| Formula | Case | Functional | Remark | Result |
|---|---|---|---|---|
| Ir(CH2CHCH)(CO)3* → Ir(CO)3* + CH2CHCH* on Al/Ir-terminated IrAl(110) | - | harmonic transition-state theory on rev-vdW-DF2 | this method missed its lab check on barriers | decadic logarithm of the forward rate coefficient in s⁻¹ at 200 °C 8.1; decadic logarithm of the forward rate coefficient in s⁻¹ at 300 °C 8.8; decadic logarithm of the forward rate coefficient in s⁻¹ at 400 °C 9.2; log10 k_b (s⁻¹ per site, unit coverages) at 300 °C 5.7 |
| Al(CH3)3I* dissociation into Al(CH3)2I* and CH3* on the Al-terminated θ-CuAl2(001) surface | - | harmonic transition-state theory on rev-vdW-DF2 | this method missed its lab check on barriers | decadic logarithm of the forward rate coefficient in s⁻¹ at 200 °C 9.1; decadic logarithm of the forward rate coefficient in s⁻¹ at 300 °C 9.8; decadic logarithm of the forward rate coefficient in s⁻¹ at 400 °C 10.3; log10 k_b (s⁻¹ per site, unit coverages) at 300 °C 4.7 |
| dissociation step *CCHCHCCHCO → *CHCCHCHC + *CO on the (111) facet of Ir | - | harmonic transition-state theory on RPBE//rev-vdW-DF2 | - | decadic logarithm of the forward rate coefficient in s⁻¹ at 200 °C 10.8; decadic logarithm of the forward rate coefficient in s⁻¹ at 300 °C 11.3; decadic logarithm of the forward rate coefficient in s⁻¹ at 400 °C 11.7; log10 k_b (s⁻¹ per site, unit coverages) at 300 °C -0.5 |
| dissociation step *CH3CH(CH3)NC(CH3)NC(CH3)2O → *CH3CH(CH3)NC(CH3)N + *CH3C(CH3)O on the (111) facet of Cu | - | harmonic transition-state theory on rev-vdW-DF2 | this method missed its lab check on barriers | decadic logarithm of the forward rate coefficient in s⁻¹ at 200 °C 5.5; decadic logarithm of the forward rate coefficient in s⁻¹ at 300 °C 6.9; decadic logarithm of the forward rate coefficient in s⁻¹ at 400 °C 7.9; log10 k_b (s⁻¹ per site, unit coverages) at 300 °C 6.0 |
| reaction OH* → H* + O* on Si-terminated tetragonal MoSi2(112) precovered with 12.1 O per nm² | 1.24 nm² cell | harmonic transition-state theory on optB88-vdW//rev-vdW-DF2 | the same calculation in rev-vdW-DF2 missed its lab check on clean surfaces' barriers; the surface itself rearranges; the layer rearranges into a higher form than its reference, and a lower one may exist; the layer has a lower arrangement that the search missed; the barrier may be too high, as the path starts above the reactants' lowest state; may include a further rebuilding of the surface | decadic logarithm of the forward rate coefficient in s⁻¹ at 200 °C -8.7; decadic logarithm of the forward rate coefficient in s⁻¹ at 300 °C -5.0; decadic logarithm of the forward rate coefficient in s⁻¹ at 400 °C -2.4; log10 k_b (s⁻¹ per site, unit coverages) at 300 °C 3.1 |
| CH2NH2(a) → CHNH2(a) + H(a) on RhAl(110)-Al/Rh | - | harmonic transition-state theory on RPBE//rev-vdW-DF2 | - | decadic logarithm of the forward rate coefficient in s⁻¹ at 200 °C 6.3; decadic logarithm of the forward rate coefficient in s⁻¹ at 300 °C 7.4; decadic logarithm of the forward rate coefficient in s⁻¹ at 400 °C 8.2; log10 k_b (s⁻¹ per site, unit coverages) at 300 °C 5.6 |
| the reaction CHNH2* → CHNH* + H* on W(110) | - | harmonic transition-state theory on rev-vdW-DF2 | this method missed its lab check on barriers | decadic logarithm of the forward rate coefficient in s⁻¹ at 200 °C 6.8; decadic logarithm of the forward rate coefficient in s⁻¹ at 300 °C 8.0; decadic logarithm of the forward rate coefficient in s⁻¹ at 400 °C 8.8; log10 k_b (s⁻¹ per site, unit coverages) at 300 °C -3.4 |
| reaction HfN* → Hf* + N* on Hf/N-terminated HfN(100) | - | harmonic transition-state theory on RPBE//rev-vdW-DF2 | the program warned about an electronic state | decadic logarithm of the forward rate coefficient in s⁻¹ at 200 °C -21.3; decadic logarithm of the forward rate coefficient in s⁻¹ at 300 °C -15.4; decadic logarithm of the forward rate coefficient in s⁻¹ at 400 °C -11.3; log10 k_b (s⁻¹ per site, unit coverages) at 300 °C 11.4 |
| reaction Rh(C2H4)2(Cp)* + O* → Rh(C2H4)2* + cyclo[CH(O)CHCHCHCH]* on Rh(111) | - | harmonic transition-state theory on RPBE//rev-vdW-DF2 | the barrier may be too low, as DFT didn't follow the whole path; a lower minimum lies just before the saddle; only an estimate, as no saddle converged | log10 of the forward reaction rate per site in s⁻¹ at unit coverages and 200 °C -1.5; log10 of the forward reaction rate per site in s⁻¹ at unit coverages and 300 °C 1.0; log10 of the forward reaction rate per site in s⁻¹ at unit coverages and 400 °C 2.8 |
| reaction TaH2(Cp)* → TaH2* + (Cp)* on Si-terminated TaSi2(10-12) | - | harmonic transition-state theory on rev-vdW-DF2 | this method missed its lab check on barriers; the surface itself rearranges; the path may rise further; the barrier may be far too high, as the path may not begin at the reactant's lowest pose; only an estimate, as no saddle converged | decadic logarithm of the forward rate coefficient in s⁻¹ at 200 °C -14.0; decadic logarithm of the forward rate coefficient in s⁻¹ at 300 °C -9.2; decadic logarithm of the forward rate coefficient in s⁻¹ at 400 °C -5.7; log10 k_b (s⁻¹ per site, unit coverages) at 300 °C 7.6 |
| the reaction Al(CH3)2* + MoF6* → Al(CH3)2F* + MoF5* on Mo(111) | - | harmonic transition-state theory on r²SCAN+rVV10//rev-vdW-DF2 | the same calculation in rev-vdW-DF2 missed its lab check on barriers; a lower minimum lies just before the saddle | log10 of the forward reaction rate per site in s⁻¹ at unit coverages and 200 °C 13.0; log10 of the forward reaction rate per site in s⁻¹ at unit coverages and 300 °C 13.1; log10 of the forward reaction rate per site in s⁻¹ at unit coverages and 400 °C 13.1 |
| CH3OH(ads) → CH3O(ads) + H(ads) on Si-terminated C54-phase TiSi2(111) | - | harmonic transition-state theory on RPBE//rev-vdW-DF2 | - | decadic logarithm of the forward rate coefficient in s⁻¹ at 200 °C 9.9; decadic logarithm of the forward rate coefficient in s⁻¹ at 300 °C 10.5; decadic logarithm of the forward rate coefficient in s⁻¹ at 400 °C 10.8; log10 k_b (s⁻¹ per site, unit coverages) at 300 °C 4.4; log10 of the reactive uptake coefficient per gas-surface collision at T = 300 °C -7.2 |
| dissociation of adsorbed AlHF into adsorbed AlH and F on Ru(0001) | - | harmonic transition-state theory on optB88-vdW//rev-vdW-DF2 | the same calculation in rev-vdW-DF2 missed its lab check on barriers | decadic logarithm of the forward rate coefficient in s⁻¹ at 200 °C -7.6; decadic logarithm of the forward rate coefficient in s⁻¹ at 300 °C -4.0; decadic logarithm of the forward rate coefficient in s⁻¹ at 400 °C -1.5; log10 k_b (s⁻¹ per site, unit coverages) at 300 °C 11.7 |
| elementary step CH3CH2CH3* + * → CH3CHCH3* + H* on tetragonal WSi2(112) with Si termination | - | harmonic transition-state theory on RPBE//rev-vdW-DF2 | the reactant is unbound in this method, so this means little | decadic logarithm of the forward rate coefficient in s⁻¹ at 200 °C -4.2; decadic logarithm of the forward rate coefficient in s⁻¹ at 300 °C -1.5; decadic logarithm of the forward rate coefficient in s⁻¹ at 400 °C 0.5 |
| the reaction AlH2Cl* → AlHCl* + H* on Al-terminated Al3Ta(110) | - | harmonic transition-state theory on r²SCAN+rVV10//rev-vdW-DF2 | the same calculation in rev-vdW-DF2 missed its lab check on barriers | decadic logarithm of the forward rate coefficient in s⁻¹ at 200 °C 5.6; decadic logarithm of the forward rate coefficient in s⁻¹ at 300 °C 7.1; decadic logarithm of the forward rate coefficient in s⁻¹ at 400 °C 8.1; log10 of the reactive uptake coefficient per gas-surface collision at T = 300 °C 0.0 |
| formation of Ta(HCl)(NH)Cl3* from Ta(NH2)Cl4* on the N-terminated (10-11) facet of ε-phase TaN | - | harmonic transition-state theory on optB88-vdW//rev-vdW-DF2 | the same calculation in rev-vdW-DF2 missed its lab check on barriers; a bond is so stretched that an adsorbate may be little more than its pieces; the barrier may be far too high, as the path may not begin at the reactant's lowest pose | decadic logarithm of the forward rate coefficient in s⁻¹ at 200 °C -2.7; decadic logarithm of the forward rate coefficient in s⁻¹ at 300 °C 0.2; decadic logarithm of the forward rate coefficient in s⁻¹ at 400 °C 2.2 |
| elementary step *SiCl2N(C(CH3)(NCH(CH3)2))(CH(CH3)2) → *SiClN(C(CH3)(NCH(CH3)2))(CH(CH3)2) + *Cl on the Co/Si termination of CoSi2(110) | - | harmonic transition-state theory on RPBE//rev-vdW-DF2 | the saddle has no imaginary mode on a rigid slab | decadic logarithm of the forward rate coefficient in s⁻¹ at 200 °C 8.5; decadic logarithm of the forward rate coefficient in s⁻¹ at 300 °C 9.4; decadic logarithm of the forward rate coefficient in s⁻¹ at 400 °C 9.9; log10 k_b (s⁻¹ per site, unit coverages) at 300 °C 6.6 |
| cleavage of bromine from surface-bound AlBr2, with AlBr and Br both staying adsorbed, on Al3Ti(110) terminated by aluminum | - | harmonic transition-state theory on optB88-vdW//rev-vdW-DF2 | the same calculation in rev-vdW-DF2 missed its lab check on barriers | decadic logarithm of the forward rate coefficient in s⁻¹ at 200 °C 9.2; decadic logarithm of the forward rate coefficient in s⁻¹ at 300 °C 9.8; decadic logarithm of the forward rate coefficient in s⁻¹ at 400 °C 10.2; log10 k_b (s⁻¹ per site, unit coverages) at 300 °C 12.4 |
| the reaction Ni(CH2CHCH2)* + H* → Ni* + CH3CHCH2* on Ni-terminated δ-Ni2Si(100) (axes b < a < c) | - | harmonic transition-state theory on RPBE//rev-vdW-DF2 | the saddle is only one stage's, and another may be higher; DFT didn't follow the whole path | log10 of the forward reaction rate per site in s⁻¹ at unit coverages and 200 °C 7.8; log10 of the forward reaction rate per site in s⁻¹ at unit coverages and 300 °C 8.7; log10 of the forward reaction rate per site in s⁻¹ at unit coverages and 400 °C 9.3; log10 k_b (s⁻¹ per site, unit coverages) at 300 °C 5.5 |
| HCN(a) → CN(a) + H(a) on CoAl(110)-Al/Co | - | harmonic transition-state theory on optB88-vdW//rev-vdW-DF2 | the same calculation in rev-vdW-DF2 missed its lab check on barriers | decadic logarithm of the forward rate coefficient in s⁻¹ at 200 °C 4.2; decadic logarithm of the forward rate coefficient in s⁻¹ at 300 °C 5.9; decadic logarithm of the forward rate coefficient in s⁻¹ at 400 °C 7.1; log10 k_b (s⁻¹ per site, unit coverages) at 300 °C 4.1; log10 of the reactive uptake coefficient per gas-surface collision at T = 300 °C 0.0 |
| reaction Al(CH3CH(CH2)CH3)2* + Ti(N(CH3)2)2Cl2* → Al(CH3CH(CH2)CH3)2Cl* + Ti(N(CH3)2)2Cl* on Al-terminated γ-TiAl(110) | - | harmonic transition-state theory on optB88-vdW//rev-vdW-DF2 | the same calculation in rev-vdW-DF2 missed its lab check on barriers | log10 of the forward reaction rate per site in s⁻¹ at unit coverages and 200 °C 7.9; log10 of the forward reaction rate per site in s⁻¹ at unit coverages and 300 °C 8.8; log10 of the forward reaction rate per site in s⁻¹ at unit coverages and 400 °C 9.5; log10 k_b (s⁻¹ per site, unit coverages) at 300 °C 8.1 |
| the reaction CNH* → CN* + H* on Ni/Si-terminated NiSi(111) | - | harmonic transition-state theory on r²SCAN+rVV10//rev-vdW-DF2 | the same calculation in rev-vdW-DF2 missed its lab check on barriers | decadic logarithm of the forward rate coefficient in s⁻¹ at 200 °C 1.7; decadic logarithm of the forward rate coefficient in s⁻¹ at 300 °C 3.7; decadic logarithm of the forward rate coefficient in s⁻¹ at 400 °C 5.1; log10 k_b (s⁻¹ per site, unit coverages) at 300 °C 0.8 |
| CNC* dissociation into CN* and C* on Co(0001) | - | harmonic transition-state theory on r²SCAN+rVV10//rev-vdW-DF2 | the same calculation in rev-vdW-DF2 missed its lab check on barriers | decadic logarithm of the forward rate coefficient in s⁻¹ at 200 °C 8.7; decadic logarithm of the forward rate coefficient in s⁻¹ at 300 °C 9.6; decadic logarithm of the forward rate coefficient in s⁻¹ at 400 °C 10.2; log10 k_b (s⁻¹ per site, unit coverages) at 300 °C 2.8 |
| the reaction RuCl2(CO)* → RuCl(CO)* + Cl* on Ru/Si-terminated CsCl-type RuSi(110) | - | harmonic transition-state theory on RPBE//rev-vdW-DF2 | the saddle has no imaginary mode on a rigid slab | decadic logarithm of the forward rate coefficient in s⁻¹ at 200 °C 10.2; decadic logarithm of the forward rate coefficient in s⁻¹ at 300 °C 10.7; decadic logarithm of the forward rate coefficient in s⁻¹ at 400 °C 11.1; log10 k_b (s⁻¹ per site, unit coverages) at 300 °C 10.8 |
| the reaction CHCN* → CH* + CN* on Ni(111) | - | harmonic transition-state theory on r²SCAN+rVV10//rev-vdW-DF2 | the same calculation in rev-vdW-DF2 missed its lab check on barriers | decadic logarithm of the forward rate coefficient in s⁻¹ at 200 °C 5.1; decadic logarithm of the forward rate coefficient in s⁻¹ at 300 °C 6.5; decadic logarithm of the forward rate coefficient in s⁻¹ at 400 °C 7.5; log10 k_b (s⁻¹ per site, unit coverages) at 300 °C 3.7 |
| reaction Mo((CH3)3CN)2(N(CH3)2)2(NH)* → Mo((CH3)3CN)2(N(CH3)2)2* + NH* on Mo/N-terminated β-Mo2N(001) | - | harmonic transition-state theory on optB88-vdW//rev-vdW-DF2 | the same calculation in rev-vdW-DF2 missed its lab check on barriers | decadic logarithm of the forward rate coefficient in s⁻¹ at 200 °C 7.6; decadic logarithm of the forward rate coefficient in s⁻¹ at 300 °C 8.6; decadic logarithm of the forward rate coefficient in s⁻¹ at 400 °C 9.3; log10 k_b (s⁻¹ per site, unit coverages) at 300 °C -3.3 |